First-principles data

Formula; Space group; Case; Method; Remark; Result
bare (0001) face of ruthenium; -; "pentakis(dimethylamido)tantalum adsorbed on a full inhibitor layer of acetylacetone (enol) (bound by Hacac → C5H7O2* + ½ H2; 2.5 per nm²), 1.57 nm² cell"; transition-state theory on r2SCAN+rVV10; "not checked against measurements; with estimated vibrations"; "molecular desorption activation energy from the local Arrhenius slope at 250 °C 0.95 eV; log10 of the attempt frequency for molecular desorption in s⁻¹ at 250 °C 19.6; common logarithm of k_des in s⁻¹ for the molecularly adsorbed species leaving intact at 150 °C 8.2; common logarithm of k_des in s⁻¹ for the molecularly adsorbed species leaving intact at 250 °C 10.4; common logarithm of k_des in s⁻¹ for the molecularly adsorbed species leaving intact at 350 °C 11.9"
amorphous InGaZnO4 cooled from the melt at 270 K/ps; -; "In atom (neighbours O at 2.02, 2.06, 2.09 and 2.10 Å; nearest metal In at 3.08 Å; 2.66 Å from the defect) at an O vacancy (charge +1; the missing O was bonded to 1 In and 2 Zn; nearest metals Zn at 1.9 Å, Zn at 2.0 Å, In at 2.7 Å, Ga at 3.6 Å and Zn at 3.6 Å)"; LAK on r2SCAN geometries; "not checked against measurements; a learned potential made the glass; the isotropic part lacks core polarization; this form is never the stable one in HSE06"; "isotropic hyperfine constant A_iso of ¹¹⁵In 22.2 MHz; ¹¹⁵In hyperfine coupling tensor principal component (smallest in magnitude) 19.4 MHz; ¹¹⁵In A-tensor principal value (middle by absolute value) 20.5 MHz; ¹¹⁵In HFCC (largest-magnitude principal component) 26.6 MHz"
amorphous SiO2 with 4.1 F per nm²; -; "etch step (*O)SiF3 + CHF3(g) → *OCHF2 + SiF4(g) (CHF3 breaking the last Si-O back bond; once the site has reacted with 1 HF), at the Si that starts bonded to F at 1.56, F at 1.57, F at 1.57 and O at 1.61 Å, whose 1.61 Å bond breaks, 1.45 nm² cell"; r2SCAN+rVV10; "not checked against measurements; one patch of a glass that a learned potential made; one site of one small amorphous model; the surface is metastable, as it has a lower form"; "energy change on adsorption of the intact reactant (negative if bound) -0.31 eV; relative energy of the separated products (separated reactants = 0) -0.02 eV; ΔE_r for the most favorable site identified (isolated reactants → isolated products) -0.16 eV; reaction energy from separated reactants to adsorbed products -0.30 eV; E_des of the gaseous product 0.29 eV"
a free-standing (010) film of 6 cation layers cut from antipolar orthorhombic (Pbca) ZrO2; -; indexed on a 10.1 × 5.3 × 5.1 Å cell, with 2 H2O taken up on each face per 51 Å² cell; r2SCAN+rVV10; not checked against measurements; "average bond length d_avg in cation layer 1 from the surface (mean of both sides of the slab) 2.126 Å; average bond length d_avg in cation layer 2 from the surface (mean of both sides of the slab) 2.145 Å; average bond length d_avg in cation layer 3 from the surface (mean of both sides of the slab) 2.149 Å"
intermediate of the gas-phase reaction RuCp2 + Si(NH2)4 → Ru(NH2)Cp + Si(NH2)3(cyclo[CHCHCHCHCH]); -; "singlet, with both the old and the new bonds; second reactant: a molecular model of an amino group; surface modeled: silicon nitride"; ωB97M-V//ωB97X-D3(BJ); not checked against measurements; enthalpy relative to the separated reactants at 298 K 190.5 kJ/mol
splitting of surface-bound HI into hydrogen and iodine adatoms on the (110) face of molybdenum precovered with 10.7 oxygen atoms per square nanometer; -; 1.12 nm² cell; rev-vdW-DF2; "this method missed its lab check on clean surfaces' barriers; the layer has a lower arrangement that the search missed; the saddle is mainly another motion than the bond's breaking; the clean surface's value is doubtful"; change in transition-state energy from the clean surface, with both energies relative to the gas 0.35 eV
single gas-phase pair of neutral Mn and La atoms; -; lowest electronic state found, the interaction energy over the bare nuclei's repulsion; scalar-relativistic r2SCAN; "not checked against measurements; r2SCAN's free La atom has a configuration that isn't the lowest in CCSD(T)"; "screening function at an interatomic distance of 1.6 Å 0.000341; screening function at an interatomic distance of 1.8 Å -1.06e-05; screening function at an interatomic distance of 2 Å -0.000117"
AlN in the flat-layer P6_3/mmc-type hexagonal structure (planarity imposed), 8.33% of cation sites occupied by Gd; -; clamped to the wurtzite phase's (0001) plane at +2% biaxial strain, one quasi-random Al44Gd4N48 cell; r2SCAN+rVV10; -; "cell volume normalised by the number of cation sites 20.09 Å^3; axial ratio c/a 1.374; mean of the two in-plane normal stresses (positive in tension) -17.4 GPa"
the gas-phase dissociative electron attachment e⁻ + Mg(NEt2)(OH) → Mg(NEt2) + OH⁻; -; -; r2SCAN-D4//ωB97X-D3(BJ); not checked against measurements; thermodynamic threshold energy at 0 K 2.91 eV
H/Si0.5Ge0.5(100)-(2×1) with 1 H on every dimer atom; -; reaction Si-H* + MoO2Cl2 → Si-MoO2Cl* + HCl (ligand exchange on a hydrogen-ended surface), 1.22 nm² cell; HSE06-D3(BJ)//r2SCAN+rVV10; "not checked against measurements; one random arrangement of the alloy"; "energy of adsorption before reaction, with negative values for bound states -0.67 eV; reaction energy after desorption of the gaseous product, relative to the separated reactants 0.25 eV; reaction energy from separated reactants to adsorbed products, before desorption -0.07 eV; desorption energy of the volatile product 0.33 eV"
antipolar orthorhombic (Pbca) HfO2 with Y on 12.5% of the cation sites and Nb on 12.5% of the cation sites; -; stress-free, one quasi-random Hf24Y4Nb4O64 cell; r²SCAN; not checked against measurements; calculated electronic band gap (counting any defect levels) 3.3 eV
gaseous BCl2(OEt); -; name: dichloro(ethoxy)borane; binary-encounter-Bethe (BEB) theory on Hartree-Fock orbitals with an ωB97M-V threshold; not checked against measurements; "Maxwell-averaged electron ionisation rate coefficient ⟨σv⟩ at T_e = 2 eV 1.4e-16 m³/s; Maxwell-averaged electron ionisation rate coefficient ⟨σv⟩ at T_e = 3 eV 1.6e-15 m³/s; Maxwell-averaged electron ionisation rate coefficient ⟨σv⟩ at T_e = 5 eV 1.4e-14 m³/s; Maxwell-averaged electron ionisation rate coefficient ⟨σv⟩ at T_e = 10 eV 8.3e-14 m³/s"
interstitial H in amorphous In-Ga-Zn oxide (In:Ga:Zn = 5:1:3); -; 168-atom sample no. 4, Fermi level at the conduction band minimum, against ½H2; HSE06 (relaxed in HSE06); "a learned potential made the glass; the activation energy is too high, to judge by measurements"; combined formation (lowest) and long-range migration energy, E_f + E_b, in the +1 charge state 0.13 eV
β-silicon nitride; P6_3/m, no. 176; Gd dopant on a Si site, in the growth that favours it most, with chemical potentials relative to the elements of -3.13 eV for Gd and -1.6 eV for Si; r2SCAN with HSE06 band edges; "not converged with the cell's size; the guest's 4f shell is frozen; not checked against measurements"; "charge-state 0 formation energy (E_F at the VB maximum) 5.29 eV; charge-state -1 formation energy (E_F at the VB maximum) 6.70 eV; defect formation energy with E_F halfway between the VBM and CBM 3.82 eV"
bare Cu(111); -; "reaction RuO4 → RuO3* + O* at a full inhibitor layer of ethanol (bound by EtOH → C2H5O* + ½ H2; 4.7 per nm²), less one molecule per cell,, 1.48 nm² cell"; rev-vdW-DF2//r2SCAN+rVV10; "not checked against measurements; the inhibitors move aside, over an unknown barrier"; reaction energy before product desorption, relative to the separated reactants -2.55 eV
surface reaction hfac(ads) + H2O2(ads) → Hhfac(ads) + OOH(ads) on Rh(111); -; Hhfac: hexafluoroacetylacetone (enol), hfac: hexafluoroacetylacetonate; RPBE//rev-vdW-DF2; a lower minimum lies just before the saddle; E_TS − E_IS, with the reactants adsorbed separately as the initial state 0.40 eV
elementary step CH3C(O)CHC(CH2)O* → CH3C(O)CHCCH2* + O* at the Al/Ir-terminated (110) surface of IrAl; -; -; rev-vdW-DF2; not checked against measurements; reaction energy relative to isolated adsorbed species, without coadsorbate interactions 0.03 eV
gas-phase reaction Mo(NtBu)2(OH)2 → Mo(NtBu)2(OH) + OH; -; -; a collision-limit estimate on CCSD(T)//PBE0-D3(BJ); not checked against measurements; "common logarithm of an upper bound on the high-pressure-limit rate constant in s⁻¹ at 200 °C -27.6; common logarithm of an upper bound on the high-pressure-limit rate constant in s⁻¹ at 300 °C -19.5; common logarithm of an upper bound on the high-pressure-limit rate constant in s⁻¹ at 400 °C -13.8"
a free-standing (111) film of 5 cation layers cut from polar orthorhombic (Pca21) HfO2; -; polar axis c, at -3% biaxial strain, bare, faces named by its polarization as cut; r2SCAN+rVV10; "not checked against measurements; the film left that phase as it relaxed, and what it became depends on the search"; "mean cation–anion bond length in cation layer 1 (numbered from the positively polarized face) 2.154 Å; mean cation–anion bond length in cation layer 2 (numbered from the positively polarized face) 2.145 Å; mean cation–anion bond length in cation layer 3 (numbered from the positively polarized face) 2.142 Å; mean cation–anion bond length in cation layer 4 (numbered from the positively polarized face) 2.145 Å; mean cation–anion bond length in cation layer 5 (numbered from the positively polarized face) 2.154 Å"
gaseous Ir(dmamp)3; -; dmamp: 1-dimethylamino-2-methyl-2-propoxo; PBE0-D3(BJ); -; "μ 6.83 D; HOMO level -4.62 eV; calculated E_LUMO − E_HOMO 4.18 eV; vibrational zero-point energy 1592.6 kJ/mol; standard absolute molar entropy, 298 K 749 J/(mol K); harmonic frequency of the mode with the highest IR intensity 3041 1/cm"
single gas-phase pair of neutral Ne and Bi atoms; -; lowest electronic state found, spin-unrestricted; scalar-relativistic r2SCAN; -; "expectation value of S² at a separation of 1.2 Å 0.76; expectation value of S² at a separation of 1.3 Å 0.76; expectation value of S² at a separation of 1.4 Å 0.76; expectation value of S² at a separation of 1.5 Å 0.75; expectation value of S² at a separation of 1.6 Å 0.75; expectation value of S² at a separation of 1.8 Å 0.75"
gas-phase reaction WF5(NCO) → WF5 + NCO; -; -; CCSD(T)//PBE0-D3(BJ); not checked against measurements; bond dissociation enthalpy at 298 K 358.5 kJ/mol
12.3 C atoms per nm² between two MnP-type NiSi(010) crystals; -; listed from the bottom up, close-packed rows parallel; LAK + Landauer transport; "the same calculation in r2SCAN missed its lab check on sharp joins of pure metals; an idealized interface; a lower structure may exist"; "RA 2.24 fΩ m²; average reflection probability R 55.4 %; areal Landauer conductance 0.2473 ×10¹⁵ S/m²"
α-Al2O3; R-3c; Rh on Al's site, net spin 1 μB at charge -3 and 0 μB at charge -4; HISS; "one charge is never the lowest (negative U); an unsure charge correction; such values missed their lab check"; "E(q = -3, R_eq of q = -4) − E(q = -3, R_eq of q = -3) 1.88 eV; Huang–Rhys factor S for relaxation in charge state -3 from the geometry of charge state -4 62; effective phonon energy at charge -3, -3/-4 configuration coordinate 26 meV; E(q = -4, R_eq of q = -3) − E(q = -4, R_eq of q = -4) 1.79 eV; Huang–Rhys factor S for relaxation in charge state -4 from the geometry of charge state -3 50; effective phonon energy at charge -4, -3/-4 configuration coordinate 30 meV"